aluminium diboride [P6/mmm] was studied in HLE17, where its density of states within about 0.4 eV of the Fermi level equals 0.125 states/eV per atom. Within optB86b-vdW, SrCuP [P-6m2] is found to have a density of states within about 0.4 eV of the Fermi level of 0.244 states/eV per atom.